ordered CaMg0.5Cd0.5 [#123], pair: Cd Mg; PET-MAD scaled to r²SCAN, in a cluster expansion on structures that the potential relaxed and DFT didn't; disordering temperature T_dis (DFT-scaled MLIP-CE): 79 K; temperature of complete disorder from a cluster expansion fitted to a machine-learned potential and scaled to DFT: 83 K; fractional antisite occupancy at 1000 K from a cluster expansion fitted to a machine-learning interatomic potential and scaled to DFT: 50 %; ordering energy from an MLIP-based cluster expansion, scaled to DFT: 3 meV per atom
O8Pa2U [#65], temperature: 300; Boltzmann equation in PET-OMat, on a structure that the potential relaxed and DFT didn't; mean phonon thermal conductivity κ_ph at 300 K from the Peierls-Boltzmann equation with a learned interatomic potential: 6.26 W/mK; κ_L along the highest-κ_L direction (BTE, MLIP, 300 K): 9.67 W/mK; lowest directional lattice thermal conductivity at 300 K from the Boltzmann transport equation with a machine-learning interatomic potential: 4.18 W/mK; ratio of largest to smallest principal lattice thermal conductivity at 300 K from the phonon Boltzmann equation with a machine-learnt potential: 2.31; direction-averaged LTC in the isotopically pure limit at 300 K (MLP-based phonon BTE): 6.26 W/mK; mean relative phonon linewidth at 300 K (BTE, machine-learning potential): 4.4 %
Br2InK [#166]; r²SCAN+rVV10; heat of formation: -1.31 eV per atom
CaNi2Zn2 [#139]; r2SCAN meta-GGA; volumetric mass density: 5.93 g/cm3; E_coh: 3.05 eV per atom; density of states at the Fermi energy: 0.429 per eV per atom
BaP5Sn4 [#166]; r2SCAN meta-GGA; net magnetic moment μ: 0.00 μB per atom
F6H2SiZn2 [#64]; HSE06+D3; calculated smallest direct gap: 5.98 eV; volumetric mass density: 3.30 g/cm3; energy above the convex hull of competing phases: 88 meV per atom
ordered LiI0.4Br0.6 [#139]; r²SCAN+D4; average volume per atom: 23.2 Å³/atom
BrCd2Cl4Li [#156]; r²SCAN+D4; frequency of the lowest Γ-point optical mode: 17 1/cm; wavenumber of the highest vibrational mode at the Brillouin zone center with TO–LO splitting: 471 1/cm; minimum eigenvalue of the static dielectric tensor: 7.00